First-principles data

When a surface Ta atom (bonded to 5 N and H, and to C of the adsorbate; 0.7 Å below the adsorbate-free surface's top heavy atom) beside intact adsorbed SiMe2(NMe2)2 on clean, distorted cubic TaN(100) surface (coverage 0.65 per nm²) is calculated with PBEsol ΔSCF on r²SCAN+rVV10 geometries (remark: its lab check passed, but had no case like this; the thin slab distorts; the surface is metastable, as it has a lower form; partly dissociated, with a bond stretched by over 18%; the slab is probably too thin, so it may be 0.4 eV off; its calibration, in a metal, may not carry over), the core-level Ta 4f7/2 binding energy (from the Fermi level, calibrated to one measured line) is 23.67 eV.
We ran PBEsol ΔSCF on r²SCAN+rVV10 geometries on a Ta atom (bonded to 5 F, and to O of the surface) of intact adsorbed TaF5 on a-SiO2 with OH coverage of 4.1 nm⁻² (coverage 0.69 per nm²) (remark: its lab check passed, but had no case like this; one small patch, and a learned potential made the glass; the surface is metastable, as it has a lower form; its calibration, in a metal, may not carry over; less sure for a transition metal in a compound) and found that its core-level Ta 4f7/2 binding energy (from the vacuum level of the adsorbate-free surface, calibrated to one measured line) is 33.85 eV.
We ran RPBE ΔSCF on r²SCAN+rVV10 geometries on a Ta atom (bonded to 5 Cl, and to Ni of the surface) of intact adsorbed TaCl5 on clean NiAl(110) (coverage 1.08 per nm²) (remark: its lab check passed, but had no case like this; its calibration, in a metal, may not carry over; less sure for a transition metal in a compound) and found that its core-level Ta 4f7/2 binding energy (from the Fermi level, calibrated to one measured line) is 24.35 eV.
When a surface Ta atom (bonded to 6 C; 2.3 Å below the surface's top heavy atom; one of 13 alike) of bare TaC(100) is calculated with r²SCAN ΔSCF on r²SCAN+rVV10 geometries (remark: its lab check passed, but had no case like this; its calibration, in a metal, may not carry over), the core-level Ta 4f7/2 binding energy (from the Fermi level, calibrated to one measured line) is 23.48 eV.
We ran r²SCAN ΔSCF on r²SCAN+rVV10 geometries on a Ta atom (bonded to 5 Cl, and to O of the surface) of intact adsorbed TaCl5 on a-InGaZnO4 with OH coverage of 6.9 nm⁻² (coverage 0.86 per nm²) (remark: its lab check passed, but had no case like this; one small patch, and a learned potential made the glass; the surface is metastable, as it has a lower form; its calibration, in a metal, may not carry over; at best metastable, as a reacted form is lower; a bond of the surface opens; less sure, as electrons probably drifted into a level that the hole pulls down; less sure for a transition metal in a compound) and found that its core-level Ta 4f7/2 binding energy (from the vacuum level of the adsorbate-free surface, calibrated to one measured line) is 31.36 eV.
When a surface Ta atom (bonded to 10 Ta, and to 2 Cl and Al of the adsorbate; 0.2 Å above the adsorbate-free surface's top heavy atom) beside reacted AlCl3 (split into Al (on Ta) and 3 × Cl (on Ta)) on bare (110)-oriented tantalum surface (coverage 0.81 per nm²) is calculated with RPBE ΔSCF on r²SCAN+rVV10 geometries (remark: its lab check passed, but had no case like this; other products may be lower), the core-level Ta 4f7/2 binding energy (from the Fermi level, calibrated to one measured line) is 22.37 eV and the core-level Ta 4f7/2 binding-energy shift (relative to the substrate's own line) is 0.80 eV.
We ran r²SCAN ΔSCF on r²SCAN+rVV10 geometries on a Ta atom (bonded to 5 Cl, and to O of the surface) of intact adsorbed TaCl5 on a-HfO2 with OH coverage of 6.7 nm⁻² (coverage 0.84 per nm²) (remark: its lab check passed, but had no case like this; one small patch, and a learned potential made the glass; its calibration, in a metal, may not carry over; a bond of the surface opens; less sure for a transition metal in a compound) and found that its core-level Ta 4f7/2 binding energy (from the vacuum level of the adsorbate-free surface, calibrated to one measured line) is 31.18 eV.
We ran r²SCAN ΔSCF on r²SCAN+rVV10 geometries on a Ta atom (bonded to 4 N) of gaseous (tert-butylimido)tris(diethylamido)tantalum (Ta(NtBu)(NEt2)3) (isolated molecule) (remark: its lab check passed, but lacked some of these elements; its calibration, in a metal, may not carry over; less sure for a transition metal in a compound) and found that its core-level Ta 4f7/2 binding energy (from the vacuum level, calibrated to one measured line) is 28.84 eV.